DFT results

non-crystalline HfO2 carrying 6.7 OH per nm² of surface, surface Hf atom (bonded to 6 O, and to O of the adsorbate; 3.3 Å below the adsorbate-free surface's top heavy atom) beside intact adsorbed benzaldehyde, coverage 0.84 per nm²; HSE06 ΔSCF on r²SCAN+rVV10 geometries (remark: its lab check passed, but had no case like this; one small patch, and a learned potential made the glass; its calibration, in a metal, may not carry over; less sure for a transition metal in a compound); hafnium 4f7/2 ionisation energy referred to the adsorbate-free surface's vacuum level after calibration against a single measured line 20.79 eV